| compound | space group | case | theory | remark | result | measured |
|---|---|---|---|---|---|---|
| AcLi2NaP2 | P-3m1, no. 164 | uniaxial [0001] strain of -1.6% | HSE06 | - | theoretical smallest direct gap 1.881 eV; median optical excitation energy 4.865 eV; E_strain 1.531 meV/atom; stress along the uniaxial loading direction (positive for tension) -1.562 GPa | - |
| Ti4NbN5 | I4/mmm | on the lattice of Ti4CrN5 | SCAN+rVV10 | - | DOS within ~0.2 eV of EF 0.384 states/eV per atom | - |
| Zr3TaC2 | C2/m | - | PBEsol | - | polycrystalline transverse sound velocity 2.842 km/s; Debye temperature from elastic constants 376.7 K | - |
| Li3Ge | Fm-3m | - | PBEsol+SOC | - | DOS within ~0.2 eV of EF 0.334 states/eV per atom | - |
| post-perovskite iron sesquioxide | Cmcm, no. 63 | biaxially strained by +2.4% in the (010) plane | PBEsol+DMFT | - | largest persistent d-electron local moment in the paramagnet 4.758 μ_B; maximum instantaneous local moment of a d shell 4.780 μ_B | - |
| Cd3Hg2Se3Te2 | Cm, no. 8 | - | r²SCAN | doubtful: the gap is so narrow that the bands may be inverted | CBM effective mass 0.03 m_0 | - |
| InAlS2Se | Cmc21 | +3% biaxial strain in the (010) plane | LDA | - | CBM effective mass 0.20 m_0 | - |
| VCsCl6 | F-43m, no. 216 | - | PBEsol | - | E_f -1.34 eV per atom | - |
| W3TaTe8 | P-6m2, no. 187 | - | r²SCAN | doubtful | DOS within ~0.4 eV of EF 0.246 states/eV per atom | - |
| W2V2S7Te | P3m1, no. 156 | - | r²SCAN+D3(BJ) | - | E_f -0.93 eV per atom | - |
| paraelectric barium aluminum oxide | - | biaxially strained by -1.2% in the (0001) plane | HSE06 | - | theoretical smallest direct gap 5.866 eV; E_strain 2.879 meV/atom; average in-plane stress (tensile positive) -2.382 GPa | unstrained BaAl2O4 (P63): band gap = 5.8 eV (approximate) |
| C2H6Hg2O6Se2 | C2/c | at 6 GPa | r²SCAN+D3(BJ) | - | V/N 10.8 Å³/atom | - |
| Mn2CSb | P63/mmc | - | HISS | doubtful: it relaxed to a cell whose proportions differ from the given one's by over 8% | DOS within ~0.2 eV of EF 0.285 states/eV per atom; spin polarisation in the vicinity of the Fermi level 63.46 %; maximum atom-resolved spin moment 4.219 μ_B | - |
| W2Ni2Si3Ge | P4mm, no. 99 | - | r²SCAN | - | DOS within ~0.2 eV of EF 0.681 states/eV per atom | - |
| MoRuNb2 | P4/mmm, no. 123 | - | r²SCAN | - | theoretical bandgap 0.00 eV | - |
| Cd3MgS2Se2 | R-3m, no. 166 | - | LDA | doubtful: it includes the strain energy of another functional's geometry | E_f -0.73 eV per atom | - |
| EuCsTe2 | P6_3/mmc, no. 194 | uniaxial [0001] strain of +1.2% | PBEsol | - | DOS within ~0.2 eV of EF 1.358 states/eV per atom; spin polarisation in the vicinity of the Fermi level 82.03 %; maximum atom-resolved spin moment 6.352 μ_B; E_strain 0.460 meV/atom; stress along the uniaxial loading direction (positive for tension) 0.305 GPa | - |
| Al3AgNi2Y3 | P-62m, no. 189 | - | PBEsol | - | E_f -0.52 eV per atom | - |
| Pb3Sn5Si2 | Imm2, no. 44 | biaxially strained by -1.5% in the (010) plane | r²SCAN | - | DOS within ~0.2 eV of EF 0.119 states/eV per atom; E_strain 3.731 meV/atom; average in-plane stress (tensile positive) -1.177 GPa | - |
| C7H8As2O2 | Cc | - | HSE06+D3 | - | ρ 2.188 g/cm3; average nearest-neighbor distance 1.296 angstrom; a-axis lattice constant 10.31 angstrom; b-axis length 13.34 angstrom; c lattice constant 6.185 angstrom; lattice angle β of the conventional cell 102.1 deg | - |
| iridium disulphide | P4_2/mnm, no. 136 | - | r²SCAN | - | ρ 8.073 g/cm3; average nearest-neighbor distance 2.328 angstrom; a-axis lattice constant 5.348 angstrom; c lattice constant 3.687 angstrom; avg. NN distance at the S site (3 neighbors) 2.341 angstrom | IrS2 (orthorhombic, Pnma): density = 8.43 g/cm³ |
| ordered SiS0.5Se1.5 | Cm, no. 8 | - | HSE06+D3 | - | V/N 29.1 Å³/atom | - |
| MoHf4Se8Te2 | P3m1, no. 156 | - | rev-vdW-DF2 | - | E_f -1.02 eV per atom | - |
| Ag3TeO3F3 | R3 | - | r²SCAN+rVV10 | - | V/N 13.7 Å³/atom | - |
| Li2TlCsBr4 | I-42m, no. 121 | - | PBEsol | doubtful | directionally averaged hole effective mass (harmonic mean) 1.526 m_0 | - |
| Al4PtNiCo10 | Imm2, no. 44 | uniaxial [100] strain of -4.5% | PBEsol | - | net magnetization 0.80 Bohr magnetons per atom | - |
| Sn2InAu2Ag | P-4m2, no. 115 | - | SevenNet-0 (machine-learned potential) | - | V/N 24.3 Å³/atom | - |
| Al5Mn2Mo | I4/mmm, no. 139 | uniaxial ε_[100] = -4.5%, ε⊥ = 0 | HSEsol | doubtful | E_strain 20.89 meV/atom; stress along the uniaxial loading direction (positive for tension) -10.45 GPa | - |
| Hf2CaBa3Se8 | P-3m1, no. 164 | - | M05-2X | - | theoretical bandgap 5.01 eV | - |
| sodium lanthanum oxide | I4_1/amd, no. 141 | - | GW (G0W0 from HSE06) | - | theoretical smallest direct gap 5.269 eV | - |
| Hg2Cd5S7 | R3m, no. 160 | - | PET-OMat-S (machine-learned potential) | - | Hill-averaged shear modulus GH 17.63 GPa; Young's modulus E in the Hill approximation 47.54 GPa; C11 81.54 GPa; C12 40.27 GPa; C13 34.93 GPa; C33 86.27 GPa | - |
| ordered Cd0.25Hg0.75Te | I-42m, no. 121 | biaxially strained by -2% in the (100) plane | HSE06 | - | theoretical bandgap 0.28 eV | - |